First-principles data

## Co3BeSi4 [R3m]
r2SCAN meta-GGA results
calculated energy band gap: 0.00 eV

## Cd4SeS3 [I-42m]
HSE06 hybrid DFT results
calculated energy band gap: 1.91 eV